Formula  Symmetry  Case  Functional  Remark  Result
ReMoTiS6  Cm  -  BEEF-vdW  doubtful: it includes the strain energy of another functional's geometry  E_f -0.90 eV/atom
Zr4MnPdP2  Pm  -  PBEsol  -  volume per atom 17.2 Å^3/atom
InSrBa2O  P4/mmm  -  LDA  -  B0 44 GPa
HfTiSe2Te2  P3m1  -  PBEsol+DMFT  -  calculated electronic band gap 0.00 eV
C2H8N2  P2_1/c  at 3 gigapascals  rVV10  -  electron band mass 0.58 m_0
Cs3TeO3F3  R3  -  PBEsol  -  B0 32 GPa
Mn2Na2NiO6  R3  -  PBEsol  doubtful  direction-averaged hole mass mh (harmonic mean) 5.589 m_0
W2MoSe3Te3  P3m1  at 4 gigapascals  r2SCAN  -  electronic density of states near the Fermi level (within about 0.2 eV) 0.324 states/eV per atom
Y2GeCl2  R-3m  -  revM06  -  calculated min. direct gap 2.273 eV
ZrCu3LiTe4  P-43m  -  HSE06  -  calculated electronic band gap 2.17 eV
C5H10N2Te2  C2/c  at 4 gigapascals  HSE06+D3(BJ)  -  electron band mass 1.10 m_0
NbZrN  P4/nmm  -  PET-OMat-S (machine-learned potential)  -  Hill-averaged shear modulus GH 92.77 GPa; modulus of elasticity (Hill average) 240.3 GPa; elastic stiffness c11 297.7 GPa; elastic stiffness c12 130.2 GPa; elastic stiffness c13 141.9 GPa; elastic stiffness c33 344.0 GPa